MgZn5Te6 (P3m1) was studied in PBEsol (remark: without LO-TO splitting), where its top optical phonon equals 287 cm⁻¹.
Within PBEsol, In4AlAs5 (R3m) (remark: without LO-TO splitting) is found to have a top optical phonon of 349 cm⁻¹.